First-principles data

Formula  Space group  Theory  Result
Sr4Cu2O7  P21/c  r²SCAN  elastic tensor component C11 219 GPa; elastic tensor component C12 67.6 GPa; elastic tensor component C13 73.1 GPa; elastic tensor component C22 155 GPa; elastic tensor component C23 69.0 GPa; elastic tensor component C33 173 GPa
CsGaO₄Si  P6₃  r²SCAN  elastic tensor component C11 103 GPa; elastic tensor component C12 46.8 GPa; elastic tensor component C13 45.5 GPa; elastic tensor component C33 178 GPa; elastic tensor component C44 43.6 GPa
Ag₂Ba₄Zn  I4/mmm  r²SCAN  elastic tensor component C11 36.5 GPa; elastic tensor component C12 11.3 GPa; elastic tensor component C13 11.9 GPa; elastic tensor component C33 37.0 GPa; elastic tensor component C44 9.2 GPa; elastic tensor component C66 8.4 GPa
AlGe₂Sr₂  C2/m  r²SCAN  elastic tensor component C11 69.9 GPa; elastic tensor component C12 20.5 GPa; elastic tensor component C13 26.3 GPa; elastic tensor component C22 80.4 GPa; elastic tensor component C23 34.0 GPa; elastic tensor component C33 72.2 GPa